First-principles data

formula, system, method, remark, result
amorphous Ga-Zn oxide (Ga:Zn = 1:2), "Zn atom (bonded to 4 O; 2.50 Å from the defect) at interstitial H (charge -1; as a hydroxyl; nearest metals Ga at 2.4 Å, Zn at 2.5 Å, Zn at 2.5 Å, Zn at 2.6 Å and Zn at 3.0 Å)", LAK on r²SCAN geometries, "such values missed their lab check; a learned potential made the glass; it may ionize in a larger cell; metals trap two of the electrons, and in HSE06 such forms are almost never as stable as charge +1", ⁶⁷Zn quadrupole coupling C_Q (eQV_zz/h) 20.2 MHz
clean Si(001)-2×1, "reaction H2O(g) → OH* + H* (dissociative adsorption; OH goes to the Si atom and H to the Ge atom) at neighbouring atoms of two dimers in one row (bare Si and bare Ge), 2.36 nm² cell", HSE06-D3(BJ)//r²SCAN+rVV10, r2SCAN+rVV10 missed its lab check on barriers; the adsorbed state is at another site; the path was followed in a higher electronic state, activation barrier from the adsorbed state 0.63 eV
"hydroxylated monoclinic HfO2(001), with 7.6 bridging OH per nm²", "reaction O-H* + InMe3 → O-InMe2* + CH4 (first ligand exchange), in-plane supercell area of 1.06 nm²", HSE06-D3(BJ)//r²SCAN+rVV10, -, vacuum-aligned lowest empty level of the slab after reaction and purge of any gaseous product -1.85 eV
4H-SiC, interstitial Ag atom, r²SCAN, -, silver Bader net charge at a total defect charge of +2 0.21 e; silver Bader net charge at a total defect charge of +1 0.12 e
gas-phase dissociation Zr(NMe2)(OH)2 → Zr(NMe2)(OH) + OH, -, CCSD(T)//ωB97X-D3(BJ), not checked against measurements; a ground state's spin is unsure, energy required to break the bond at T = 0 K 5.76 eV
amorphous InGaZnO4 quenched at 270 K/ps, "O atom (bonded to 2 In and 2 Zn; 3.07 Å from the defect) at interstitial H (charge -1; as a hydroxyl; nearest metals Zn at 2.2 Å, Zn at 2.3 Å, In at 2.5 Å, In at 2.6 Å and In at 2.7 Å)", r²SCAN, "such values missed their lab check; a learned potential made the glass; metals trap two of the electrons, and in HSE06 such forms are almost never as stable as charge +1; includes a lasting rearrangement of the glass", nuclear quadrupole coupling constant C_Q of ¹⁷O -2.08 MHz; asymmetry ηQ of the quadrupole coupling tensor 0.73
neutral Hf atom interacting with a second neutral Hf atom in vacuum, "spin-polarized (unrestricted), lowest state found", scalar-relativistic ωB97M-V, unlike r2SCAN's, N↑ − N↓ at 0.45 Å separation 2; N↑ − N↓ at 0.8 Å separation 0.00; N↑ − N↓ at 1.4 Å separation 2; N↑ − N↓ at 1.5 Å separation 2; N↑ − N↓ at 1.6 Å separation 2
hydrogenated amorphous SiCN with 21 atomic percent hydrogen (simulated as Si46N32C26H28), one CO molecule, transition-state theory on r²SCAN on r²SCAN+rVV10 geometries, "not checked against measurements; the glass is a bond-switching model; for the intact gas, which may also react with the glass; may be too low, as a cell with no path isn't counted; uncertain by an order of magnitude or more; a real film may be far more permeable; in some cells the gas reacts beyond the saddle", "log10 permeability in mol/(m s Pa) at 25 °C (dilute-gas limit, median of 3 cells) -45.2; log10 permeability in mol/(m s Pa) at 200 °C (dilute-gas limit, median of 3 cells) -34.4; log10 permeability in mol/(m s Pa) at 400 °C (dilute-gas limit, median of 3 cells) -28.9"